First-principles data

| formula | system | method | remark | core-level Mo 3d5/2 binding energy (from the Fermi level, calibrated to one measured line) [eV] | core-level Mo 3d5/2 binding-energy shift (relative to the substrate's own line) [eV] |
|---|---|---|---|---|---|
| Mo(110) surface with a 1/2 ML (2×1) oxygen overlayer in threefold sites | surface Mo atom (bonded to O and 10 Mo, and to N of the adsorbate; 0.9 Å below the adsorbate-free surface's top heavy atom) beside intact adsorbed Hf(NEtMe)4, surface coverage 0.55 nm⁻² | PBEsol ΔSCF on r2SCAN+rVV10 geometries | its lab check passed, but had no case like this; at best metastable, as a reacted form is lower | 228.14 | 0.25 |